Computed values

Formula, Symmetry, Method, Remark, Hole mass (harmonic mean over directions) [m_e]
tetragonal B₂CS, I4̄2d, DFT-LDA, -, 0.326
Ca2S5O, C2, HSE06 hybrid DFT, -, 0.787
monoclinic In₂CrN₃, C2/m, HSE06 hybrid DFT, doubtful, 0.483
monoclinic ZnCdAl₂Ga₂O₈, C2/m, EV93, doubtful, 1.619